Simulation summary

crystal	symmetry	case	method	remark	result
Si(100)-(2×1), with one NH2 and one H on each dimer, and every NH2 on the same side of the row	-	reaction N-H* + BCl3 → N-BCl2* + HCl (first ligand exchange), 1.18 nm² cell	r2SCAN+rVV10	this method missed its lab check on barriers	Ea (from the adsorbed state) 0.35 eV; relative energy of the TS (separated reactants = 0) -1.13 eV; reverse barrier (from an intermediate) 0.40 eV; overall Ea (max. rise from any state to a later state, incl. desorption) 0.92 eV
H out-diffusion at the Si-terminated tetragonal WSi2(112) surface	-	1.2 H atoms/nm², from its most stable site 2.15 to 4.3 Å deep to that up to 2.15 Å deep, no tunneling	RPBE + harmonic transition-state theory on rescaled rev-vdW-DF2 geometries and vibrations	not checked against measurements	log10 of the rate coefficient in 1/s at 200 °C 12.8; log10 of the rate coefficient in 1/s at 300 °C 12.9; log10 of the rate coefficient in 1/s at 400 °C 13.0
cubic CoAl	Pm-3m, No. 221	shear displacement of 1/2[1-11] across the (110) slip plane, under 3% compressive strain along the plane's normal, counting the work against that constant stress	DFT (r2SCAN)	not checked against measurements	unstable stacking-fault energy, also relaxed sideways 1757 mJ/m²; u_max/u_slip on the γ-line, relaxed both normal to the plane and sideways 0.5
*Ti(NH2)Br4 → *Ti(NH)Br4 + *H on the N/Ti-terminated TiN(100) facet	-	-	RPBE//rev-vdW-DF2	this method puts whole depositions too far uphill	surface reaction energy ΔE, each adsorbate in its own cell 0.74 eV
Pb at the Σ5 (210)[001] symmetric tilt grain boundary in fcc Al	-	substituting on the most compressed Al site, one solute atom per 0.89 nm²	DFT (r2SCAN)	this method missed its lab check	E_seg relative to a substitutional site in bulk Al (negative if bound) -0.05 eV
bare hexagonal La2O3(0001)	-	Cl atom (in Cl3Hf; bonded to Hf, and to 2 La of the surface) of the adsorbed product of the step HfCl4 → HfCl3* + Cl*, coverage 0.83 per nm²	r2SCAN on r2SCAN+rVV10 geometries	the product may have lower forms	net Bader charge of the chlorine atom in the ground state -0.75 e
a-In–Ga–Zn–O with cation ratio In:Ga:Zn = 1:3:2	-	O atom (bonded to 1 In, 1 Ga and 1 Zn; 2.85 Å from the defect) at an O vacancy holding two H (charge 0; as two H on metals; the missing O was bonded to 2 Ga and 1 Zn; nearest metals Ga at 1.7 Å, Zn at 2.0 Å, Ga at 2.0 Å, Ga at 3.1 Å and In at 3.4 Å)	HSE06 on r2SCAN geometries	such values missed their lab check; a learned potential made the glass	electric quadrupole coupling constant C_Q of the O-17 nucleus 4.25 MHz
bare Mo(110) surface	-	MoO2Cl2 adsorbed on a full inhibitor layer of ethanol (bound by EtOH → C2H5O* + ½ H2; 5.9 per nm²), less one molecule per cell,, 1.54 nm² cell, gas at 10 Pa	transition-state theory on rev-vdW-DF2//r2SCAN+rVV10	not checked against measurements; the reference layer relaxed to a lower form; with estimated vibrations	log10 of the equilibrium fractional coverage by the intact molecule at 400 °C, ignoring reactions 0.0